{"compound": "Ru₃Co₅", "space_group": "Pmm2, no. 25", "system": "biaxially strained by -1.5% in the (010) plane", "method": "MACE-MPA-0 (machine-learned potential)", "elastic strain energy [meV per atom]": 7.811, "direction-averaged in-plane stress σip (positive for tension) [GPa]": -6.972}
{"compound": "β-tridymite SiO₂", "system": "biaxially strained by -1% in the (112̄0) plane", "method": "PET-OMAD-S (machine-learned potential)", "elastic strain energy [meV per atom]": 2.364, "direction-averaged in-plane stress σip (positive for tension) [GPa]": -2.191}
{"compound": "TaNbP2", "space_group": "Imm2", "system": "+1% uniaxial strain along [100], other dimensions held", "method": "r2SCAN meta-GGA", "elastic strain energy [meV per atom]": 1.625, "uniaxial tensile stress (negative in compression) [GPa]": 3.300}
{"compound": "MgCdGa₄O₈", "space_group": "F4̄3m, no. 216", "system": "+2% strain along the [110] axis, no transverse cell relaxation", "method": "DFT (PBEsol)", "elastic strain energy [meV per atom]": 3.455, "uniaxial tensile stress (negative in compression) [GPa]": 5.363}
{"compound": "C", "space_group": "Fmmm", "system": "+2% uniaxial strain along [100]", "method": "DFT-LDA", "elastic strain energy [meV per atom]": 9.863, "uniaxial tensile stress (negative in compression) [GPa]": 20.88}
{"compound": "HfTiO₄", "space_group": "C2/m, no. 12", "system": "uniaxial strain ∥ [010]: +3%", "method": "SevenNet-0 (machine-learned potential)", "elastic strain energy [meV per atom]": 7.758, "uniaxial tensile stress (negative in compression) [GPa]": 6.392}
{"compound": "Ge₂As₂Te₅", "space_group": "P3̄m1, no. 164", "system": "biaxially strained by -2% in the (0001) plane", "method": "rev-vdW-DF2", "elastic strain energy [meV per atom]": 6.252, "direction-averaged in-plane stress σip (positive for tension) [GPa]": -1.869}
{"compound": "InGa₂P₃", "space_group": "I4̄m2, no. 119", "system": "+2.25% biaxial strain in (110), no Poisson relaxation", "method": "DFT (PBEsol)", "elastic strain energy [meV per atom]": 11.12, "direction-averaged in-plane stress σip (positive for tension) [GPa]": 3.589}
{"compound": "zinc-blende CdTe", "space_group": "F-43m", "system": "+1% uniaxial strain along [111], other dimensions held", "method": "WC", "elastic strain energy [meV per atom]": 0.674, "uniaxial tensile stress (negative in compression) [GPa]": 0.681}
{"compound": "In₃GaSe₃S", "space_group": "P3m1, no. 156", "system": "biaxially strained by +0.8% in the (0001) plane", "method": "PBE+D3(BJ)", "elastic strain energy [meV per atom]": 0.827, "direction-averaged in-plane stress σip (positive for tension) [GPa]": 0.649}
{"compound": "MnGa2Se4", "space_group": "I-42m", "system": "-2.4% biaxial strain in the (001) plane, other dimensions held", "method": "SevenNet-0 (machine-learned potential)", "elastic strain energy [meV per atom]": 7.935, "direction-averaged in-plane stress σip (positive for tension) [GPa]": -2.206}
{"compound": "HfTiNbN₃", "space_group": "I4mm, no. 107", "system": "+3% biaxial strain in (110), no Poisson relaxation", "method": "PET-OMat-S (machine-learned potential)", "elastic strain energy [meV per atom]": 35.58, "direction-averaged in-plane stress σip (positive for tension) [GPa]": 15.64}
{"compound": "HfZrBr₄Cl₄", "space_group": "P2, no. 3", "system": "uniaxial strain ∥ [100]: -1.5%", "method": "PBE+D3(BJ)", "elastic strain energy [meV per atom]": 0.791, "uniaxial tensile stress (negative in compression) [GPa]": -0.503}
{"compound": "ZnCd3O4", "space_group": "P-43m", "system": "+1% biaxial strain in the (001) plane, other dimensions held", "method": "r2SCAN+rVV10", "elastic strain energy [meV per atom]": 2.077, "direction-averaged in-plane stress σip (positive for tension) [GPa]": 2.286}
{"compound": "LaCuOSe", "space_group": "P4/nmm, no. 129", "system": "uniaxial strain ∥ [100]: -2%", "method": "DFT (PBEsol)", "elastic strain energy [meV per atom]": 3.218, "uniaxial tensile stress (negative in compression) [GPa]": -2.848}
{"compound": "moissanite-6H (SiC)", "system": "+2% biaxial strain in (0001), no Poisson relaxation", "method": "PET-OMat-S+D3(BJ) (machine-learned potential)", "elastic strain energy [meV per atom]": 14.90, "direction-averaged in-plane stress σip (positive for tension) [GPa]": 11.06}